[r²SCAN+rVV10] a-SiC:H with 42 at.% H (modeled as Si₄₀C₄₄H₆₀), reaction Si-H + HCl → Si-Cl + H2 of one molecule with one Si-H bond, scissile bond 1.49 Å, one site picked for a low-lying TS, Si reaction center bound to 1 H and 3 C, departing H bound to 1 Si (remark: the glass is a bond-switching model): ΔE_ZPE (free gas + empty glass → pre-reactive complex) = 0.05 eV, zero-point energy correction to the transition-state energy relative to the free gas and the empty glass = 0.00 eV, zero-point energy correction to the energy of reaction (from the gas-phase molecule and the empty glass, with the by-product released as free gas) = -0.10 eV
[r²SCAN+rVV10] hydrogenated amorphous SiCN with 39 atomic percent hydrogen (simulated as Si₃₆N₂₂C₂₈H₅₄), reaction Si-CH3 + NH3 → Si-NH2 + CH4 of one molecule with one Si-CH3 bond, scissile bond of 1.87 Å chosen to give a low-energy transition structure, attacked Si center bearing 2 N and 2 C, departing C bearing 3 H and 1 Si, angled 109°, 110° and 114° from that bond (remark: the glass is a bond-switching model): ΔE_ZPE (free gas + empty glass → pre-reactive complex) = 0.06 eV, zero-point energy correction to the transition-state energy relative to the free gas and the empty glass = -0.05 eV, zero-point energy correction to the energy of reaction (from the gas-phase molecule and the empty glass, with the by-product released as free gas) = -0.01 eV